Computed values

When Nb4InB6S2 (space group P-6m2) is calculated with r²SCAN, the density is 6.25 g/cm³, the energy above competing phases is 11 meV/atom, the cohesive energy is 6.31 eV/atom and the states at Fermi level is 0.30 per eV per atom.